DFT results

formula, case, functional, remark, transition level above valence band of 4H-SiC (+1/0) [eV], transition level above valence band of 4H-SiC (0/-1) [eV]
a C dangling bond (backed by three Si) with added S near the interface of SiO2 on the polar faces of 4H-SiC, "0.9 Å into the 4H-SiC from interface 2, the C face, (000-1), of 4H-SiC against SiO2", TASK, one site in one model; a lower structure may be missing; its depth differs with its charge; the same calculation in HSE06 missed its lab check, 0.34, 1.73